First-principles data

In3GaAsBi3 [R3m] was studied in PET-OMat-S (machine-learned potential) (remark: metallic, and in good metals electrons carry most of the heat; the lattice part leaves out scattering by electrons, so may be too high), where its softest optical mode frequency at q = 0 (negative if unstable) equals 16.30 1/cm, its lattice thermal conductivity at 300 K, averaged over x, y and z equals 2.172 W/m·K, its κ_L perpendicular to c at 300 K equals 2.416 W/m·K, its lattice thermal conductivity κ_L along c at 300 K equals 1.683 W/m·K and its mean phonon thermal conductivity κ_ph at 300 K, excluding phonon-isotope scattering equals 2.174 W/m·K.

Within PBEsol, GaB3N3As [R3m] is found to have a softest optical mode frequency at q = 0 (negative if unstable) of 91.75 1/cm.

cesium sodium cadmium fluoride (Cs2NaCdF6) [Fm-3m] was studied in HSE06, where its volume equals 18.3 A^3/atom.

Within WC, SrSF6 [C2] is found to have a direction-averaged hole mass m_h (harmonic mean) of 4.011 m_e.

Within r2SCAN+D3(BJ), ZnHfO3 [R-3] is found to have a ΔE_f of -2.85 eV per atom.

CdGaAsS [R3m] was studied in TASK, where its direction-averaged hole mass m_h (harmonic mean) equals 0.194 m_e.

CS14 [R-3m] (at 6 GPa) was studied in HSE06+D3 (remark: without LO-TO splitting), where its ω_max(Γ) equals 1566 1/cm.

Within r2SCAN+SOC, the Rh-Pt-Sn compound RhPt2Sn [P4/mmm] (ε_[110] = +1.2%, uniaxial) is found to have a volume of 15.9 A^3/atom.

SrHfO3 (strontium hafnate) [Cmcm] ((001) in-plane biaxial strain of +2%) was studied in PET-MAD-S 1.6+D3(BJ) (machine-learned potential), where its elastic strain energy equals 10.56 meV/atom and its average in-plane normal stress (+ tensile, − compressive) equals 6.254 GPa.

PtGeS [P213] was studied in optB88-vdW, where its electron effective mass equals 0.34 m_e.

Within HSE06, φ-AgIn2 [I4/mcm] ((110) in-plane biaxial strain of -1.5%) is found to have a theoretical bandgap energy of 0.00 eV. Experimentally, unstrained AgIn2 (C16, I4/mcm) has a band gap of 0 eV (a metal, no gap).

Within PET-OMat-S (machine-learned potential), the Ag-Ga-Al compound Ag2GaAl2 [P2/m] is found to have a volume of 18.1 A^3/atom.

Within BLYP, the La-Rh compound LaRh [P2_1/m] is found to have a near-Fermi-level density of states (DOS, window half-width ≈ 0.4 eV) of 0.500 states/eV per atom.

Within r²SCAN, tantalum tungsten molybdenum phosphide (Ta2WMoP4) [P3m1] is found to have a volume of 15.1 A^3/atom.

Within PBEsol, barium rhodium cobalt arsenide (BaRhCoAs2) [I-4m2] is found to have a volume of 19.7 A^3/atom.

YC (yttrium monocarbide) [R-3m] was studied in HSE06, where its volume equals 16.4 A^3/atom.